Calculated properties

We ran DFT-HSE06 on a Si dangling bond (backed by three Si, a centre of the Pb family) with added O near the interface of SiO2 on (001)-oriented Si (structure model 3) (0.9 Å into the Si from interface 1) (remark: one site in one model; shallow levels aren't counted; a lower structure may be missing; the passivant also bonds to other atoms; includes a wider rearrangement of the stack; its rebonding leaves an atom further out short of a bond) and found that its stable charge with the Fermi level at the VBM of Si is 1 e and its stable charge with the Fermi level at the CBM of Si is 0.00 e.

When Au on Si's site near the interface of Si4O5N2 on Si(001) (3.4 Å into the Si from interface 1) is calculated with HISS (remark: one site in one model; shallow levels aren't counted), the stable charge with the Fermi level at the VBM of Si is 1 e and the stable charge with the Fermi level at the CBM of Si is -1 e.